Computed values

Task: estimate the PET-OMAD-S (machine-learned potential) result for Mg2Cd3S4Se [R3m].
Answer: V/N 24.5 Å3/atom

Task: estimate the PBEsol result for GaPOS3 [P1] (+2.4% uniaxial strain along [001]).
Answer: V/N 20.9 Å3/atom